- Rh₃Y₂Si (P6₃/mmc), (101̄0)-oriented surface, 9.5-Å-thick slab: SG4 (remark: doubtful: it includes the strain energy of another functional's geometry) surface energy γ 1.92 J m⁻²
- Li2CoGeS4 (Pc), Te substituting for S (site 1 of 4), 1 in 16: optPBE-vdW net spin magnetization integrated over the cell 12 μ_B, maximum spin magnetic moment on a single atom 2.277 μ_B